Relaxed structures from a DFT study of interstitial H at the 90° Shockley partial in Ge (Fd-3m)

They can include metastable forms and reference structures, such as a clean host or a free molecule. Learned potentials proposed many of the starting structures, and made any amorphous part.

The defect in the dipole's cell (Ge576H, net moment 1 μB), relaxed in r2SCAN:
577
Lattice="19.6666 -19.7399 -0.006 21.9507 19.7399 -0.0039 0 0 16.0607" pbc="T T T"
Ge 17.179 -13.572 0.037
Ge 24.107 -13.554 0.037
Ge 19.492 -12.744 0.032
Ge 26.374 -12.68 0.031
Ge 12.454 -10.292 0.027
Ge 7.799 -6.943 0.048
Ge 10.132 -6.044 0.044
Ge 33.249 -3.062 0.042
Ge 32.025 3.584 -0.003
Ge 32.055 6.087 0.005
Ge 34.399 6.941 0.03
Ge 27.409 9.459 -0.003
Ge 29.748 10.294 0.024
Ge 15.845 12.7 0.03
Ge 22.719 12.739 0.027
Ge 18.129 13.527 0.013
Ge 25.028 13.566 0.039
Ge 18.056 15.965 0.042
Ge 21.939 -16.856 0.086
Ge 17.276 -16.033 0.079
Ge 10.122 -3.52 0.067
Ge 5.283 -2.868 0.104
Ge 33.013 -0.669 0.127
Ge 39.719 -0.422 0.118
Ge 37.397 0.396 0.132
Ge 36.92 2.839 0.081
Ge 9.037 3.03 0.114
Ge 4.541 3.731 0.094
Ge 24.93 16.027 0.077
Ge 20.309 16.85 0.067
Ge 2.596 0.422 0.179
Ge 4.948 -0.408 0.256
Ge 9.488 0.652 0.542
Ge 11.861 0.668 1.492
Ge 16.443 -0.419 1.77
Ge 30.141 -0.438 1.844
Ge 18.801 0.409 1.839
Ge 25.731 0.42 1.815
Ge 29.778 -10.217 1.945
Ge 32.093 -7.076 1.944
Ge 20.655 -6.177 1.949
Ge 27.543 -6.148 1.942
Ge 20.768 -3.712 1.912
Ge 27.632 -3.698 1.922
Ge 13.73 -3.634 1.898
Ge 16.132 -2.868 1.897
Ge 23.101 -2.866 1.91
Ge 29.945 -2.914 1.942
Ge 23.376 -0.412 1.852
Ge 19.092 2.861 1.898
Ge 26.053 2.87 1.917
Ge 12.304 3.049 1.865
Ge 28.449 3.647 1.927
Ge 21.424 3.702 1.913
Ge 14.616 3.754 1.882
Ge 14.675 6.194 1.924
Ge 21.539 6.163 1.95
Ge 16.977 6.993 1.947
Ge 10.12 7.107 1.941
Ge 12.435 10.247 1.948
Ge 20.663 -13.565 2.043
Ge 15.946 -12.807 2.035
Ge 22.956 -12.729 2.038
Ge 15.944 -10.316 2.003
Ge 22.921 -10.272 1.997
Ge 18.28 -9.483 1.993
Ge 11.284 -9.429 2.034
Ge 25.214 -9.42 1.989
Ge 18.323 -7.01 1.954
Ge 25.24 -6.971 1.957
Ge 11.303 -6.917 2.038
Ge 34.364 -6.225 2.036
Ge 13.662 -6.12 1.956
Ge 35.555 6.049 2.041
Ge 28.53 6.13 1.97
Ge 7.85 6.26 2.049
Ge 30.89 6.925 2.028
Ge 23.868 6.994 1.961
Ge 17.002 9.438 1.984
Ge 30.912 9.433 2.032
Ge 23.907 9.459 1.996
Ge 19.296 10.271 1.994
Ge 26.235 10.282 2.009
Ge 19.266 12.724 2.032
Ge 26.215 12.754 2.042
Ge 21.556 13.561 2.041
Ge 18.481 -16.86 2.086
Ge 20.771 -16.022 2.085
Ge 6.589 -6.144 2.061
Ge 34.335 -3.782 2.096
Ge 6.513 -3.67 2.098
Ge 36.614 -2.989 2.066
Ge 8.831 -2.769 2.113
Ge 36.393 -0.568 2.125
H 34.876 -0.274 2.058
Ge 33.111 2.763 2.07
Ge 5.689 2.896 2.112
Ge 35.573 3.523 2.067
Ge 7.909 3.828 2.11
Ge 21.455 16.017 2.079
Ge 23.742 16.853 2.093
Ge 1.488 -0.423 2.182
Ge 40.759 0.417 2.157
Ge 6.057 0.445 2.287
Ge 32.459 0.36 2.263
Ge 8.435 -0.326 2.478
Ge 12.929 -0.313 3.575
Ge 15.326 0.422 3.753
Ge 28.997 0.374 3.826
Ge 28.629 -7.023 3.945
Ge 30.943 -6.32 3.941
Ge 30.95 -3.917 3.933
Ge 17.279 -3.707 3.911
Ge 24.2 -3.702 3.925
Ge 19.638 -2.882 3.916
Ge 26.51 -2.876 3.919
Ge 12.562 -2.764 3.897
Ge 19.915 -0.427 3.856
Ge 26.692 -0.42 3.879
Ge 22.263 0.422 3.87
Ge 15.665 2.869 3.882
Ge 22.551 2.876 3.921
Ge 17.983 3.691 3.91
Ge 24.907 3.707 3.929
Ge 11.256 3.935 3.898
Ge 18.089 6.15 3.949
Ge 11.26 6.337 3.936
Ge 13.575 7.038 3.936
Ge 17.166 -13.582 4.045
Ge 19.481 -12.752 4.041
Ge 26.37 -12.688 4.044
Ge 12.447 -10.301 4.036
Ge 19.452 -10.29 4.005
Ge 26.338 -10.254 3.999
Ge 14.785 -9.465 4.006
Ge 21.764 -9.458 3.998
Ge 28.628 -9.441 3.955
Ge 14.821 -6.976 3.967
Ge 21.795 -6.998 3.963
Ge 17.174 -6.175 3.956
Ge 24.103 -6.157 3.958
Ge 29.545 2.799 3.975
Ge 25.02 6.173 3.967
Ge 34.386 6.927 4.047
Ge 20.4 6.985 3.962
Ge 27.371 6.98 3.982
Ge 20.437 9.444 3.998
Ge 13.578 9.458 3.957
Ge 27.409 9.462 4.014
Ge 15.869 10.264 3.994
Ge 22.747 10.277 4.009
Ge 29.749 10.293 4.041
Ge 15.84 12.699 4.039
Ge 22.719 12.738 4.045
Ge 21.938 -16.859 4.1
Ge 17.259 -16.044 4.072
Ge 24.104 -13.559 4.051
Ge 7.8 -6.944 4.062
Ge 10.133 -6.044 4.058
Ge 10.124 -3.521 4.081
Ge 33.165 -2.998 4.112
Ge 5.284 -2.87 4.119
Ge 36.895 2.835 4.076
Ge 9.038 3.03 4.129
Ge 31.99 3.563 4.107
Ge 4.539 3.728 4.108
Ge 32.036 6.072 4.07
Ge 18.12 13.533 4.054
Ge 25.029 13.564 4.055
Ge 18.04 15.975 4.105
Ge 24.93 16.025 4.094
Ge 20.294 16.852 4.096
Ge 39.626 -0.428 4.163
Ge 2.598 0.421 4.194
Ge 37.256 0.382 4.195
Ge 4.95 -0.409 4.27
Ge 32.578 -0.65 4.543
Ge 9.492 0.652 4.556
Ge 11.864 0.668 5.506
Ge 30.266 -0.674 5.601
Ge 16.443 -0.419 5.788
Ge 27.564 -3.766 5.928
Ge 20.766 -3.709 5.933
Ge 13.731 -3.635 5.913
Ge 29.868 -3.058 5.916
Ge 16.133 -2.869 5.913
Ge 23.095 -2.866 5.933
Ge 23.327 -0.409 5.904
Ge 18.802 0.407 5.86
Ge 25.651 0.438 5.896
Ge 19.092 2.859 5.915
Ge 12.304 3.05 5.88
Ge 21.423 3.701 5.933
Ge 14.616 3.754 5.898
Ge 14.675 6.194 5.94
Ge 15.987 -12.756 6.049
Ge 15.966 -10.282 6.018
Ge 22.91 -10.284 6.011
Ge 29.775 -10.222 5.959
Ge 18.295 -9.463 6.008
Ge 11.285 -9.431 6.048
Ge 25.201 -9.442 6.003
Ge 32.085 -7.087 5.958
Ge 18.329 -6.998 5.971
Ge 25.218 -7 5.969
Ge 20.658 -6.171 5.967
Ge 27.517 -6.199 5.951
Ge 34.357 -6.244 6.042
Ge 13.663 -6.122 5.97
Ge 26.028 2.882 5.951
Ge 28.418 3.677 5.976
Ge 21.539 6.162 5.966
Ge 28.517 6.15 6.002
Ge 16.976 6.994 5.96
Ge 23.867 6.994 5.979
Ge 10.119 7.104 5.956
Ge 17 9.439 5.997
Ge 23.907 9.458 6.013
Ge 12.431 10.239 5.964
Ge 19.296 10.267 6.012
Ge 26.235 10.281 6.027
Ge 18.466 -16.86 6.09
Ge 20.76 -16.026 6.093
Ge 13.661 -13.597 6.061
Ge 20.654 -13.57 6.055
Ge 22.948 -12.738 6.051
Ge 11.305 -6.919 6.052
Ge 6.591 -6.145 6.076
Ge 34.303 -3.811 6.098
Ge 6.516 -3.67 6.112
Ge 36.531 -2.905 6.094
Ge 8.834 -2.769 6.127
Ge 33.356 2.8 6.102
Ge 5.69 2.896 6.125
Ge 35.689 3.667 6.081
Ge 7.91 3.827 6.124
Ge 7.849 6.259 6.063
Ge 30.879 6.941 6.066
Ge 30.909 9.443 6.057
Ge 19.266 12.718 6.054
Ge 26.217 12.753 6.058
Ge 21.554 13.562 6.056
Ge 21.456 16.019 6.097
Ge 23.743 16.854 6.108
Ge 36.135 -0.456 6.224
Ge 1.479 -0.423 6.186
Ge 40.745 0.419 6.16
Ge 6.063 0.445 6.298
Ge 33.747 0.356 6.408
Ge 8.44 -0.326 6.491
Ge 12.929 -0.314 7.591
Ge 29.258 0.317 7.679
Ge 26.859 -0.417 7.821
Ge 15.325 0.422 7.77
Ge 30.948 -3.921 7.935
Ge 17.278 -3.705 7.93
Ge 24.214 -3.693 7.942
Ge 19.637 -2.88 7.938
Ge 26.529 -2.865 7.927
Ge 12.563 -2.765 7.912
Ge 19.901 -0.424 7.889
Ge 22.241 0.425 7.915
Ge 29.629 2.775 7.937
Ge 15.663 2.87 7.898
Ge 22.544 2.878 7.946
Ge 17.981 3.69 7.924
Ge 11.255 3.934 7.914
Ge 19.46 -10.28 8.021
Ge 26.338 -10.256 8.014
Ge 14.792 -9.455 8.022
Ge 21.772 -9.451 8.014
Ge 28.628 -9.443 7.971
Ge 14.824 -6.97 7.984
Ge 21.803 -6.991 7.979
Ge 28.63 -7.025 7.961
Ge 30.946 -6.321 7.959
Ge 17.177 -6.171 7.974
Ge 24.113 -6.151 7.973
Ge 24.898 3.714 7.962
Ge 18.088 6.148 7.962
Ge 25.015 6.178 7.99
Ge 11.259 6.336 7.952
Ge 13.574 7.038 7.953
Ge 20.399 6.983 7.978
Ge 27.365 6.989 8.011
Ge 20.438 9.441 8.013
Ge 13.577 9.457 7.974
Ge 27.407 9.468 8.036
Ge 15.869 10.263 8.008
Ge 22.746 10.277 8.023
Ge 15.839 12.698 8.049
Ge 21.935 -16.858 8.109
Ge 17.285 -16.027 8.095
Ge 17.182 -13.565 8.063
Ge 24.103 -13.559 8.065
Ge 19.494 -12.742 8.058
Ge 26.37 -12.689 8.059
Ge 12.453 -10.288 8.055
Ge 7.801 -6.94 8.081
Ge 10.134 -6.044 8.073
Ge 10.126 -3.521 8.096
Ge 33.173 -3.014 8.117
Ge 5.287 -2.868 8.131
Ge 36.928 2.871 8.1
Ge 9.037 3.03 8.144
Ge 32.074 3.533 8.086
Ge 4.537 3.728 8.119
Ge 32.066 6.055 8.069
Ge 34.404 6.947 8.064
Ge 29.747 10.3 8.063
Ge 22.721 12.738 8.057
Ge 18.111 13.557 8.056
Ge 25.03 13.566 8.068
Ge 18.018 16.01 8.098
Ge 24.934 16.026 8.105
Ge 20.286 16.857 8.105
Ge 39.633 -0.422 8.167
Ge 2.604 0.423 8.194
Ge 37.272 0.41 8.197
Ge 4.954 -0.407 8.276
Ge 32.724 -0.632 8.518
Ge 9.492 0.653 8.57
Ge 11.863 0.668 9.521
Ge 30.374 -0.64 9.6
Ge 16.436 -0.418 9.809
Ge 20.777 -3.703 9.948
Ge 27.599 -3.736 9.938
Ge 13.729 -3.633 9.931
Ge 29.915 -3.025 9.924
Ge 16.131 -2.868 9.931
Ge 23.11 -2.86 9.947
Ge 23.404 -0.409 9.896
Ge 18.791 0.41 9.886
Ge 25.771 0.419 9.863
Ge 19.085 2.862 9.934
Ge 26.068 2.871 9.95
Ge 12.303 3.05 9.896
Ge 14.614 3.757 9.915
Ge 15.972 -10.274 10.034
Ge 22.919 -10.275 10.027
Ge 29.775 -10.221 9.977
Ge 18.302 -9.456 10.024
Ge 25.21 -9.431 10.018
Ge 32.089 -7.085 9.977
Ge 18.336 -6.991 9.986
Ge 25.234 -6.985 9.985
Ge 20.666 -6.165 9.983
Ge 27.534 -6.177 9.965
Ge 13.664 -6.118 9.987
Ge 28.473 3.637 9.958
Ge 21.416 3.703 9.953
Ge 28.539 6.124 10.001
Ge 14.673 6.197 9.958
Ge 21.535 6.163 9.983
Ge 16.977 6.99 9.973
Ge 23.861 6.999 9.997
Ge 10.118 7.104 9.972
Ge 17.002 9.433 10.007
Ge 23.905 9.462 10.029
Ge 12.432 10.241 9.982
Ge 19.294 10.273 10.02
Ge 26.231 10.289 10.043
Ge 18.487 -16.851 10.108
Ge 20.775 -16.018 10.11
Ge 13.673 -13.586 10.079
Ge 20.665 -13.562 10.071
Ge 15.998 -12.747 10.066
Ge 22.957 -12.73 10.067
Ge 11.288 -9.425 10.065
Ge 11.305 -6.915 10.069
Ge 34.365 -6.248 10.056
Ge 6.589 -6.138 10.09
Ge 34.313 -3.817 10.106
Ge 6.516 -3.666 10.126
Ge 36.54 -2.895 10.107
Ge 8.834 -2.768 10.142
Ge 33.387 2.78 10.117
Ge 5.685 2.896 10.14
Ge 35.706 3.679 10.1
Ge 7.906 3.828 10.139
Ge 7.848 6.259 10.079
Ge 30.899 6.925 10.066
Ge 30.917 9.435 10.066
Ge 19.264 12.727 10.054
Ge 26.216 12.759 10.073
Ge 21.556 13.562 10.066
Ge 21.458 16.018 10.101
Ge 23.746 16.854 10.116
Ge 1.501 -0.421 10.188
Ge 36.2 -0.439 10.239
Ge 40.781 0.428 10.15
Ge 6.061 0.445 10.31
Ge 33.824 0.339 10.43
Ge 8.438 -0.325 10.505
Ge 12.922 -0.313 11.608
Ge 29.342 0.31 11.735
Ge 26.92 -0.411 11.844
Ge 15.316 0.423 11.787
Ge 17.284 -3.702 11.945
Ge 26.554 -2.854 11.942
Ge 12.559 -2.764 11.929
Ge 19.93 -0.423 11.892
Ge 22.287 0.421 11.907
Ge 15.661 2.869 11.914
Ge 17.977 3.695 11.943
Ge 11.253 3.935 11.929
Ge 19.467 -10.273 12.037
Ge 26.342 -10.249 12.031
Ge 14.796 -9.451 12.038
Ge 21.778 -9.445 12.03
Ge 28.632 -9.433 11.987
Ge 14.827 -6.967 12
Ge 21.812 -6.985 11.994
Ge 28.639 -7.013 11.977
Ge 30.954 -6.303 11.976
Ge 17.181 -6.168 11.989
Ge 24.123 -6.143 11.989
Ge 30.971 -3.899 11.956
Ge 24.233 -3.685 11.956
Ge 19.644 -2.877 11.951
Ge 29.651 2.774 11.956
Ge 22.557 2.876 11.951
Ge 24.914 3.705 11.957
Ge 18.085 6.153 11.981
Ge 25.021 6.172 11.995
Ge 11.258 6.337 11.969
Ge 13.572 7.044 11.971
Ge 20.397 6.986 11.991
Ge 27.372 6.979 12.005
Ge 20.437 9.443 12.022
Ge 13.575 9.465 11.995
Ge 27.409 9.462 12.041
Ge 15.874 10.251 12.018
Ge 22.745 10.279 12.038
Ge 21.937 -16.855 12.13
Ge 17.302 -16.017 12.111
Ge 17.193 -13.557 12.078
Ge 24.105 -13.556 12.083
Ge 19.503 -12.735 12.074
Ge 26.372 -12.684 12.076
Ge 12.457 -10.283 12.071
Ge 7.799 -6.938 12.091
Ge 10.133 -6.043 12.09
Ge 10.123 -3.52 12.113
Ge 33.206 -3.014 12.13
Ge 5.286 -2.867 12.146
Ge 36.95 2.877 12.112
Ge 32.093 3.534 12.091
Ge 4.539 3.731 12.139
Ge 32.077 6.057 12.081
Ge 34.413 6.954 12.08
Ge 29.747 10.302 12.066
Ge 15.852 12.68 12.053
Ge 22.72 12.74 12.07
Ge 18.12 13.549 12.065
Ge 25.029 13.568 12.084
Ge 18.035 16 12.1
Ge 24.934 16.027 12.119
Ge 20.301 16.853 12.113
Ge 39.706 -0.42 12.161
Ge 2.609 0.425 12.208
Ge 37.382 0.425 12.173
Ge 9.035 3.031 12.16
Ge 4.956 -0.407 12.292
Ge 32.801 -0.621 12.519
Ge 9.485 0.653 12.588
Ge 11.857 0.668 13.539
Ge 30.474 -0.624 13.691
Ge 16.442 -0.418 13.816
Ge 13.73 -3.633 13.945
Ge 29.934 -2.998 13.946
Ge 16.131 -2.868 13.944
Ge 23.418 -0.407 13.909
Ge 18.801 0.409 13.886
Ge 25.788 0.419 13.874
Ge 19.092 2.862 13.944
Ge 12.301 3.049 13.912
Ge 14.613 3.755 13.929
Ge 15.976 -10.27 14.05
Ge 22.921 -10.272 14.044
Ge 29.776 -10.215 13.993
Ge 18.305 -9.454 14.04
Ge 25.213 -9.425 14.035
Ge 32.084 -7.06 14.004
Ge 18.339 -6.989 14.001
Ge 25.24 -6.979 14.001
Ge 20.67 -6.162 13.997
Ge 27.542 -6.165 13.983
Ge 13.663 -6.119 14.003
Ge 20.784 -3.701 13.961
Ge 27.617 -3.723 13.958
Ge 23.12 -2.858 13.96
Ge 26.064 2.873 13.957
Ge 21.425 3.703 13.959
Ge 28.455 3.654 13.952
Ge 28.531 6.135 14.006
Ge 14.673 6.195 13.971
Ge 21.538 6.165 13.995
Ge 16.974 6.997 13.994
Ge 23.867 6.994 14.006
Ge 10.119 7.109 13.989
Ge 17 9.442 14.03
Ge 23.907 9.459 14.041
Ge 12.428 10.259 14.003
Ge 19.297 10.266 14.033
Ge 18.479 -16.854 14.133
Ge 20.77 -16.018 14.132
Ge 13.684 -13.578 14.094
Ge 20.663 -13.562 14.09
Ge 16.006 -12.741 14.082
Ge 22.957 -12.728 14.085
Ge 11.287 -9.427 14.081
Ge 11.305 -6.916 14.085
Ge 34.381 -6.28 14.062
Ge 6.589 -6.143 14.106
Ge 34.348 -3.863 14.092
Ge 6.512 -3.669 14.143
Ge 36.565 -2.921 14.11
Ge 33.408 2.815 14.127
Ge 35.727 3.691 14.116
Ge 7.849 6.262 14.096
Ge 30.886 6.946 14.06
Ge 30.911 9.447 14.071
Ge 26.235 10.281 14.054
Ge 19.271 12.715 14.062
Ge 26.215 12.754 14.087
Ge 21.558 13.561 14.082
Ge 21.464 16.017 14.115
Ge 23.749 16.855 14.132
Ge 8.83 -2.769 14.159
Ge 36.346 -0.454 14.187
Ge 1.514 -0.419 14.208
Ge 40.8 0.428 14.171
Ge 5.687 2.898 14.157
Ge 7.908 3.83 14.156
Ge 6.053 0.445 14.332
Ge 34.05 0.41 14.306
Ge 8.431 -0.325 14.524
Ge 12.926 -0.313 15.621
Ge 29.332 0.348 15.745
Ge 15.323 0.422 15.798
Ge 12.56 -2.764 15.943
Ge 19.919 -0.424 15.899
Ge 26.914 -0.412 15.869
Ge 22.27 0.422 15.907
Ge 15.664 2.869 15.927
Ge 11.254 3.935 15.944
Ge 26.346 -10.243 16.047
Ge 21.773 -9.449 16.046
Ge 28.635 -9.423 16.004
Ge 14.824 -6.972 16.015
Ge 21.809 -6.988 16.01
Ge 28.641 -6.999 15.997
Ge 30.949 -6.26 16.009
Ge 17.177 -6.172 16.003
Ge 24.121 -6.144 16.004
Ge 30.965 -3.839 15.999
Ge 17.281 -3.705 15.957
Ge 24.233 -3.686 15.972
Ge 19.641 -2.879 15.961
Ge 26.556 -2.854 15.963
Ge 29.613 2.809 15.955
Ge 22.556 2.877 15.964
Ge 17.982 3.693 15.954
Ge 24.914 3.705 15.97
Ge 18.088 6.151 15.994
Ge 25.022 6.171 16.01
Ge 11.26 6.337 15.983
Ge 13.574 7.04 15.983
Ge 20.4 6.986 16.006
Ge 27.373 6.976 16.023
Ge 20.437 9.445 16.041
Ge 13.578 9.46 16.003
Ge 15.871 10.265 16.045
Ge 19.461 -10.282 16.053
Ge 14.791 -9.458 16.053
Ge 22.746 10.278 16.053
